Calculated properties

the aqueous cleavage of the Ge-Si bond of Ge(OH)3-SiH3 (a cluster model of SiGe) by water (helped by NH3), 3 further explicit waters, etchant at 1 mol/L, associative path | ωB97M-V/C-PCM//B3LYP-D4 (remark: this method missed its lab check; the change with temperature is unreliable; ωB97M-V's barriers for Ge and SiGe are far above those from measured etch rates) | log10 of the Eyring rate per bond in s⁻¹ (80 °C, 1 mol/L of etchant) -6.3
[Co(C3H3O4)(H2O)5]²⁺(aq), octahedral, singlet, ligand bound by 1 carboxyl O, protonated at carboxyl O; ligand, in any protonation state: malonate | B3LYP-D4/C-PCM with no outer waters | highest harmonic wavenumber 3766 cm-1
bare wurtzite ZnO(10-10), reaction ZrCl4 → ZrCl3* + Cl* (dissociative adsorption), calculated in a cell of 1.34 square nanometers | r²SCAN+rVV10 | zero-point correction to the activation barrier (from the adsorbed state) -0.02 eV | zero-point correction to the transition-state energy (relative to the separated reactants) 0.01 eV | zero-point correction to the adsorption energy before reaction 0.03 eV | zero-point correction to the reaction energy (from the separated reactants to the product) 0.01 eV
reaction Ni(EtCp)2(g) + Al(CH3)3(g) + 1/2 H2(g) → NiAl(s) + 2 cyclo[C(CHCH3)CHCHCHCH](g) + 3 CH4(g) | ωB97M(2) with measured sublimation enthalpies and rev-vdW-DF2's formation energy of the solid (remark: the same calculation in ωB97M-V missed its lab check) | reaction enthalpy at 298 K -0.55 eV
an adatom of F on free-standing monolayer WS2 (2H) under 2% biaxial tension | rev-vdW-DF2 (remark: not checked against measurements) | binding energy of the free neutral atom to the sheet (positive if bound) 1.69 eV
amorphous In-Ga-O with In:Ga = 3:1, Ga atom (bonded to 5 O at 1.88 to 2.04 Å), pristine, quenched model 6 | HSE06 on r²SCAN geometries (remark: such values missed their lab check; a learned potential made the glass) | quadrupole coupling C_Q of ⁷¹Ga 8.7 MHz
amorphous In-Ga-Zn oxide (In:Ga:Zn = 4:1:1), O atom (bonded to 3 In; 3.13 Å from the defect) at interstitial H (charge -1; as H on metal; nearest metals Ga at 1.6 Å, In at 2.8 Å, In at 3.1 Å, In at 3.3 Å and Ga at 3.3 Å) | r2SCAN (remark: such values missed their lab check; a learned potential made the glass; usually not the lowest form at this charge; the sign means little, as η is near 1) | quadrupole coupling C_Q of ¹⁷O 5.26 MHz | field-gradient asymmetry η 0.90
Cd-Se bond breaking by HF(aq) in CdSe modeled as a Cd(OH)(H2O)2-SeH cluster, pathway with the entering group first bound to the metal, at 1 M etchant with 3 more explicit waters | ωB97M-V/C-PCM//B3LYP-D4 (remark: this method missed its lab check; the metal has fewer neighbors than in many solids, so may react far more easily than its film; the metal may hold too few waters; ωB97M-V's barriers on metals are below measured ones) | Gibbs energy barrier at 25 °C (largest rise from the reactants or any minimum reached first) 64.4 kJ/mol | log10 of the Eyring rate per bond in s⁻¹ (25 °C, 1 mol/L of etchant) 1.5
amorphous In-Zn-O with In:Zn = 1:5, O atom (bonded to 4 Zn at 1.91 to 2.22 Å), pristine, quenched model 3 | r2SCAN (remark: such values missed their lab check; a learned potential made the glass) | quadrupole coupling C_Q of ¹⁷O 2.25 MHz | field-gradient asymmetry η 0.76
the reaction H2* → 2 H* on Al/Co-terminated CoAl(110) precovered with 3.3 N(CH3)2 per nm², 0.91 nm² cell | harmonic transition-state theory on rev-vdW-DF2 (remark: this method missed its lab check on clean surfaces' barriers; the saddle is mainly another motion than the bond's breaking) | log10 of the forward rate constant in s⁻¹ (200 °C) 10.8 | log10 of the forward rate constant in s⁻¹ (300 °C) 11.0 | log10 of the forward rate constant in s⁻¹ (400 °C) 11.1 | log10 of the backward rate constant in s⁻¹ (300 °C, per site at unit coverages) 0.7 | log10 of the reaction probability per collision from the gas (300 °C, if the layer doesn't block it) -1.2
interstitial C at the Σ5 (310)[001] symmetric tilt grain boundary in fcc Cu, one C atom per 0.20 nm² of boundary, pulled along its normal at 0 K with the lateral lattice held, 40-site bicrystal 3.6 Å across at its narrowest with boundaries 12 Å apart, strain counted from the clean bicrystal's length, tension positive | r2SCAN (remark: not fully relaxed) | normal stress (at 21% strain) 10.8 GPa | normal stress (at 24% strain) 10.8 GPa | normal stress (at 27% strain) 10.9 GPa
NZr [Fm-3m, cubic], Ir(N) | PBEsol on r²SCAN geometries (remark: not checked against measurements) | solution energy (against bulk Ir and N2) 6.59 eV